First-principles data

[r²SCAN] TiTaMnRu [P4mm, No. 99]: electrons per atom (filled shells, Ti 3d) = 2.8, band centre from the Fermi level (filled shells, Ti 3d) = -2.37 eV, electrons per atom (filled shells, Ta 5d) = 3.9, band centre from the Fermi level (filled shells, Ta 5d) = -3.18 eV, electrons per atom (filled shells, Mn 3d) = 6.0, band centre from the Fermi level (filled shells, Mn 3d) = -1.83 eV
[r²SCAN+U] CdMn2TiO6 [R3, No. 146]: electrons per atom (filled shells, Cd 4d) = 9.9, band centre from the valence band top (filled shells, Cd 4d) = -7.68 eV, electrons per atom (filled shells, Mn 3d) = 5.0, band centre from the valence band top (filled shells, Mn 3d) = -3.81 eV, electrons per atom (filled shells, Ti 3d) = 1.9, band centre from the valence band top (filled shells, Ti 3d) = -4.30 eV
[r²SCAN] LaRh2In [P6_3/mmc, No. 194]: electrons per atom (filled shells, In 5s) = 1.2, band centre from the Fermi level (filled shells, In 5s) = -6.02 eV, electrons per atom (filled shells, In 5p) = 1.9, band centre from the Fermi level (filled shells, In 5p) = -2.81 eV
[r²SCAN] BaPtAl4Ge2 [R-3m]: electrons per atom (filled shells, Ba 5p) = 5.9, band centre from the Fermi level (filled shells, Ba 5p) = -13.62 eV, electrons per atom (filled shells, Pt 5d) = 9.1, band centre from the Fermi level (filled shells, Pt 5d) = -4.39 eV, electrons per atom (filled shells, Al 3p) = 2.0, band centre from the Fermi level (filled shells, Al 3p) = -3.86 eV
[r²SCAN+rVV10] NH4Y(C2O4)(SO4)·H2O [P2_1/c, No. 14]: electrons per atom (filled shells, N 2p) = 4.2, band centre from the valence band top (filled shells, N 2p) = -6.98 eV, electrons per atom (filled shells, H 1s) = 0.4, band centre from the valence band top (filled shells, H 1s) = -7.13 eV, electrons per atom (filled shells, Y 4d) = 1.1, band centre from the valence band top (filled shells, Y 4d) = -4.07 eV
[r²SCAN+rVV10] C14H14MoO6 [P-1, No. 2]: electrons per atom (filled shells, Mo 4d) = 4.9, band centre from the valence band top (filled shells, Mo 4d) = -2.18 eV, electrons per atom (filled shells, H 1s) = 0.7, band centre from the valence band top (filled shells, H 1s) = -6.22 eV, electrons per atom (filled shells, C 2p) = 2.6, band centre from the valence band top (filled shells, C 2p) = -5.55 eV
[r²SCAN] Sr3CaN2Cl2 [Cm, No. 8]: electrons per atom (filled shells, N 2p) = 4.9, band centre from the valence band top (filled shells, N 2p) = -0.37 eV, electrons per atom (filled shells, Cl 3p) = 5.8, band centre from the valence band top (filled shells, Cl 3p) = -4.82 eV
[r²SCAN+rVV10] Cs3K3GeI8 [R-3m]: electrons per atom (filled shells, Ge 4p) = 1.8, electrons per atom (filled shells, I 5p) = 5.6, band centre from the valence band top (filled shells, I 5p) = -1.09 eV
[r²SCAN] MnNiAl12 [Amm2]: electrons per atom (filled shells, Mn 3d) = 6.2, band centre from the Fermi level (filled shells, Mn 3d) = -2.14 eV, electrons per atom (filled shells, Ni 3d) = 8.9, band centre from the Fermi level (filled shells, Ni 3d) = -3.14 eV, electrons per atom (filled shells, Al 3p) = 2.1, band centre from the Fermi level (filled shells, Al 3p) = -4.59 eV
[r²SCAN] HfZr3Sb2 [P-4m2, No. 115]: electrons per atom (filled shells, Sb 5p) = 3.6, band centre from the Fermi level (filled shells, Sb 5p) = -3.89 eV
[r²SCAN+rVV10] Ag2SnBi [Pbcm, No. 57]: electrons per atom (filled shells, Ag 4d) = 9.8, band centre from the Fermi level (filled shells, Ag 4d) = -5.26 eV, electrons per atom (filled shells, Sn 5s) = 1.7, band centre from the Fermi level (filled shells, Sn 5s) = -7.12 eV, electrons per atom (filled shells, Sn 5p) = 2.7, band centre from the Fermi level (filled shells, Sn 5p) = -2.87 eV
[r²SCAN] RuRh5 [Cmmm, No. 65]: electrons per atom (filled shells, Ru 4d) = 7.1, band centre from the Fermi level (filled shells, Ru 4d) = -3.13 eV, electrons per atom (filled shells, Rh 4d) = 8.1, band centre from the Fermi level (filled shells, Rh 4d) = -3.20 eV
[r²SCAN] Rh8AuB5 [C2/m, No. 12]: electrons per atom (filled shells, Rh 4d) = 8.2, band centre from the Fermi level (filled shells, Rh 4d) = -2.91 eV, electrons per atom (filled shells, Au 5d) = 9.7, band centre from the Fermi level (filled shells, Au 5d) = -4.05 eV, electrons per atom (filled shells, B 2p) = 2.2, band centre from the Fermi level (filled shells, B 2p) = -4.81 eV
[r²SCAN] Nb2NiRh [I4/mmm, No. 139]: electrons per atom (filled shells, Nb 4d) = 4.2, band centre from the Fermi level (filled shells, Nb 4d) = -2.46 eV, electrons per atom (filled shells, Ni 3d) = 8.8, band centre from the Fermi level (filled shells, Ni 3d) = -2.07 eV, electrons per atom (filled shells, Rh 4d) = 8.2, band centre from the Fermi level (filled shells, Rh 4d) = -3.21 eV
[r²SCAN+rVV10] Sr5Te4S [I4/mmm, No. 139]: electrons per atom (filled shells, Te 5s) = 1.8, band centre from the valence band top (filled shells, Te 5s) = -9.77 eV, electrons per atom (filled shells, Te 5p) = 5.4, band centre from the valence band top (filled shells, Te 5p) = -1.34 eV, electrons per atom (filled shells, S 3p) = 5.4, band centre from the valence band top (filled shells, S 3p) = -1.65 eV
[r²SCAN+rVV10] C13H11N3O2 [P-1, No. 2]: electrons per atom (filled shells, N 2p) = 3.8, band centre from the valence band top (filled shells, N 2p) = -4.22 eV
[r²SCAN] BaCo6S8 [R-3, No. 148]: electrons per atom (filled shells, Ba 5p) = 6.0, band centre from the Fermi level (filled shells, Ba 5p) = -12.99 eV, electrons per atom (filled shells, Co 3d) = 7.7, band centre from the Fermi level (filled shells, Co 3d) = -2.00 eV, electrons per atom (filled shells, S 3p) = 4.7, band centre from the Fermi level (filled shells, S 3p) = -4.30 eV
[r²SCAN] Ca3C3S [Cm, No. 8]: electrons per atom (filled shells, C 2p) = 3.6, electrons per atom (filled shells, S 3p) = 5.4, band centre from the valence band top (filled shells, S 3p) = -2.71 eV
[r²SCAN] C40 NbGe2: electrons per atom (filled shells, Nb 4d) = 4.5, band centre from the Fermi level (filled shells, Nb 4d) = -2.65 eV, electrons per atom (filled shells, Ge 4s) = 1.3, band centre from the Fermi level (filled shells, Ge 4s) = -8.85 eV, electrons per atom (filled shells, Ge 4p) = 2.6, band centre from the Fermi level (filled shells, Ge 4p) = -4.00 eV
[r²SCAN] Mg3Rh3CuGa2 [P-62m, No. 189]: electrons per atom (filled shells, Rh 4d) = 8.6, band centre from the Fermi level (filled shells, Rh 4d) = -2.33 eV, electrons per atom (filled shells, Cu 3d) = 9.9, band centre from the Fermi level (filled shells, Cu 3d) = -3.33 eV, electrons per atom (filled shells, Ga 4s) = 1.2, band centre from the Fermi level (filled shells, Ga 4s) = -7.21 eV
[r²SCAN+rVV10] Cs3LaNp2Te6 [C2/m]: electrons per atom (filled shells, Cs 5p) = 6.0, band centre from the valence band top (filled shells, Cs 5p) = -8.98 eV, electrons per atom (filled shells, La 5d) = 1.8, electrons per atom (filled shells, La 4f) = 0.2, band centre from the valence band top (filled shells, La 4f) = -1.36 eV, electrons per atom (filled shells, Np 6d) = 1.9
[r²SCAN] half-Heusler YNiSb: electrons per atom (filled shells, Y 4d) = 2.3, band centre from the valence band top (filled shells, Y 4d) = -2.58 eV, electrons per atom (filled shells, Ni 3d) = 9.0, band centre from the valence band top (filled shells, Ni 3d) = -1.76 eV, electrons per atom (filled shells, Sb 5s) = 1.5, band centre from the valence band top (filled shells, Sb 5s) = -9.92 eV
[r²SCAN] Zr2Co4P3 [P-62m, No. 189]: electrons per atom (filled shells, Zr 4d) = 3.3, band centre from the Fermi level (filled shells, Zr 4d) = -3.20 eV, electrons per atom (filled shells, Co 3d) = 7.9, band centre from the Fermi level (filled shells, Co 3d) = -2.16 eV, electrons per atom (filled shells, P 3p) = 3.7, band centre from the Fermi level (filled shells, P 3p) = -5.32 eV
[r²SCAN] Ti3Mn [Cmcm, No. 63]: electrons per atom (filled shells, Ti 3d) = 2.9, band centre from the Fermi level (filled shells, Ti 3d) = -1.38 eV, electrons per atom (filled shells, Mn 3d) = 5.7, band centre from the Fermi level (filled shells, Mn 3d) = -2.62 eV